Simulation summary

amorphous Al₂O₃ layer deposited on amorphous InGa₃Zn₂O₈, interface number 1 / HSE06 (remark: one small model of the interface; this method missed its lab check) / height of the valence band edge of amorphous InGa₃Zn₂O₈ above that of amorphous Al₂O₃ -0.26 eV / conduction-band discontinuity ΔE_c, amorphous Al₂O₃ minus amorphous InGa₃Zn₂O₈ 2.84 eV
amorphous Ga-Zn oxide (Ga:Zn = 1:1), O atom (bonded to 2 Ga; 2.80 Å from the defect) at an O vacancy holding one H (charge -1; as H on metal; the missing O was bonded to 1 Ga and 3 Zn; nearest metals Ga at 1.5 Å, Zn at 1.7 Å, Zn at 1.8 Å, Zn at 2.0 Å and Ga at 3.3 Å) / LAK on r²SCAN geometries (remark: such values missed their lab check; a learned potential made the glass; metals trap two of the electrons, and in HSE06 such forms are almost never as stable as charge +1; the sign means little, as η is near 1) / ¹⁷O C_Q 3.92 MHz
short-circuited TiN(111)/AlN(0001)/TiN(111) capacitor with a wurtzite film and Ti-terminated electrodes, MFM stack with abrupt interfaces, single-domain FE of 12 cation layers, rock-salt-phase TiN strained to the FE lattice / LDA on r²SCAN+rVV10 geometries (remark: the same calculation in r2SCAN+rVV10 missed its lab check; sensitive to spin; includes any change in the interface's bonding) / ferroelectric modulation of the electron barrier height (polarisation away from minus towards the electrode) -0.25 eV
fcc Rh Σ9 (221)[1-10] symmetrical tilt grain boundary containing F, solute coverage 1.15 atoms/nm² / RPBE (remark: the same calculation in r2SCAN missed its lab check) / min. E_seg, E(most stable segregation site) − E(most stable site in bulk Rh) -1.15 eV
bare Cu(111) surface, (cyclopentadienyl)tris(dimethylamido)hafnium adsorbed on a full inhibitor layer of hexafluoroacetylacetone (enol) (bound by Hhfac → C5HO2F6* + ½ H2; 2.7 per nm²), 10 Pa gas pressure, 1.48 nm² cell / transition-state theory on optB88-vdW//r²SCAN+rVV10 (remark: not checked against measurements; with estimated vibrations) / log10 of the equilibrium site occupancy (fraction of sites) by the intact molecule at 250 °C, neglecting reactions -7.9
interstitially incorporated In in amorphous Al₂O₃, E_F halfway between the valence and conduction band edges / PBEsol on r²SCAN geometries (remark: not checked against measurements; a learned potential made the glass) / q of the most stable charge state 1 e
adsorbed CH₃CH₂CH₂CH₃ on Al/Ni-terminated NiAl(110) / r²SCAN+rVV10//rev-vdW-DF2 (remark: the same calculation in rev-vdW-DF2 missed its lab check on binding energies) / harmonic free energy of adsorption at 10 Pa and 200 °C 0.74 eV / harmonic free energy of adsorption at 10 Pa and 300 °C 0.96 eV / harmonic free energy of adsorption at 10 Pa and 400 °C 1.18 eV
beta-Ga₂O₃ (C2/m, no. 12), N(O) center, threefold-coordinated O site (two tetrahedral Ga neighbors), -1 charge state / HSE06 / smallest eigenvalue of the on-site force-constant matrix of N 4.7 eV/Å² / middle eigenvalue of the on-site force-constant matrix of N 33.9 eV/Å² / N self-force constant along the stiffest principal axis 35.5 eV/Å²
SiBr₃Cl adsorbed on the Si-terminated (10-11) surface of hexagonal MoSi₂ / rev-vdW-DF2 (remark: this method missed its lab check) / energy of adsorption (negative = exothermic) -0.52 eV / E_form using HCl, SiH₄, HBr and H₂ gases as references -3.55 eV
amorphous In-Ga-Zn oxide (In:Ga:Zn = 4:1:1), In atom (bonded to 5 O at 2.05 to 2.46 Å), defect-free, quenched sample 2 / HSE06 on r²SCAN geometries (remark: such values missed their lab check, which had only other elements; a learned potential made the glass) / ¹¹⁵In C_Q 230 MHz
alpha-Al₂O₃, S(O) center, overall spin moment 0 μB when the defect charge is +2, 1 μB when it is +1 / r²SCAN (remark: one charge is never the lowest (negative U); a lower electronic state was found; such energies were too low in their lab check) / vertical emission energy for radiative capture of an electron by the defect in charge state +2 2.95 eV / vertical absorption energy for exciting a valence band electron to the defect at charge +2 4.20 eV
Pca2_1 HfO₂:Zr (75% of cation sites) with the dopants placed in successive adjacent cation planes perpendicular to the polar phase's c axis, zero stress, Zr₂₄Hf₈O₆₄ supercell, homogeneous switching via Pbcm with O atoms crossing the cation planes / LDA (remark: not checked against measurements) / polarisation switching barrier 139.7 meV per formula unit / end-point energy difference of the switching path (final minus initial) at fixed dopant arrangement 0.0 meV per formula unit / half of the polarisation reversal 2P_s along the c-axis 66.4 μC cm⁻²